DFT results

With r²SCAN+rVV10, we obtain for the (001) surface of KLiAgSbS4 (space group I-4) a surface energy of 0.40 J/m2. With r2SCAN, we obtain for the (210) surface of ZnSb2O4 (space group P42/mbc) a surface energy of 0.39 J/m2.